Computed values

DFT-PBEsol run on Pt4Au3Sn [I4/mmm] finished: average volume per atom = 16.3 Å³ per atom
DFT-PBEsol run on Ga4Al3N4As3 [R3m] finished: average volume per atom = 15.4 Å³ per atom
DFT-PBEsol run on AgBr3 [R-3m] finished: average volume per atom = 30.1 Å³ per atom
DFT-PBEsol run on NaBaVF6 [P312], -0.5% biaxial strain in the (0001) plane finished: average volume per atom = 16.3 Å³ per atom
DFT (r2SCAN) run on PdCo3Ni4Ge4 [P3m1] (remark: doubtful: the cells may be in different spin or electronic states, so their differences needn't come from the stated change) finished: average volume per atom = 12.1 Å³ per atom
DFT (r2SCAN) run on LaCaPO [R-3m] finished: average volume per atom = 22.9 Å³ per atom
DFT-PBEsol run on CsNaBr2 [P4/nmm] finished: average volume per atom = 37.5 Å³ per atom
DFT-PBEsol run on PtPdSi2 [P21/m] finished: average volume per atom = 14.7 Å³ per atom
DFT (r2SCAN) run on Cs3RhF6 [Fm-3m] finished: average volume per atom = 21.4 Å³ per atom
r²SCAN+rVV10 run on Co4STe3 [P4mm] finished: average volume per atom = 19.3 Å³ per atom
DFT-PBEsol run on KFeSe2 [C2/c] finished: average volume per atom = 25.6 Å³ per atom
Stillinger-Weber (force field) run on Cd6HgTe7 [R3m] finished: average volume per atom = 33.9 Å³ per atom
rev-vdW-DF2 run on AlGeTe3 [P-31m] finished: average volume per atom = 29.9 Å³ per atom
DFT-PBEsol run on Fe3PtPdNi7 [Fmmm], Fmmm order with 100% unlike pairs finished: average volume per atom = 11.5 Å³ per atom
vdW-DF run on CH4 [I-43m], at 1.5 GPa finished: average volume per atom = 8.4 Å³ per atom
DFT (r2SCAN) run on Cu2MnHfS4 [I-42m], +1% biaxial strain in the (010) plane finished: average volume per atom = 20.4 Å³ per atom
DFT-PBEsol run on La4Zr3ScBi2Sb2 [C2] finished: average volume per atom = 27.8 Å³ per atom
r²SCAN-L run on CaAlBr6 [Fm-3m] finished: average volume per atom = 37.5 Å³ per atom
DFT (r2SCAN) run on LaZnSi [P-6m2] finished: average volume per atom = 22.6 Å³ per atom
MACE-MPA-0 (machine-learned potential) run on RhPd7 [Fm-3m] finished: average volume per atom = 15.3 Å³ per atom
GFN1-xTB (tight binding) run on B4SbAsP2 [Pm] finished: average volume per atom = 13.3 Å³ per atom
HSE06+D3 run on C3H9ClPb [P21/m], at 4 GPa finished: average volume per atom = 9.3 Å³ per atom
PET-OMat-S (machine-learned potential) run on Y3Co2Sn4 [P-6] finished: average volume per atom = 21.9 Å³ per atom
r²SCAN+D3(BJ) run on TiZr3SSe7 [P3m1], +3.6% biaxial strain in the (0001) plane finished: average volume per atom = 25.6 Å³ per atom